Calculations on gaseous Co(CO)2(NO)(PMe3) (name: dicarbonyl(nitrosyl)(trimethylphosphine)cobalt) with ωB97X-D3(BJ) yield a C–Co–P valence angle of 99 degrees and a N–Co–P valence angle of 110 degrees.